Crystal	System	Functional	Remark	Average back-bond ICOHP to Pd before surface modification (bonds that stay intact, surface Pd that receives 1 added Cl) [eV]	⟨ICOHP⟩ of intact Pd–Pd backbonds, after modification, surface Pd with 1 added Cl [eV]
initially clean Pd(111) after adsorption of 15.3 Cl atoms per nm²	0.79 nm² surface cell	r2SCAN+rVV10	a rebuilt layer, which a real surface needn't reach; from a provisional projection; its electronic state is in doubt; r2SCAN+rVV10's magnetism here may be an artefact	-0.87	-0.85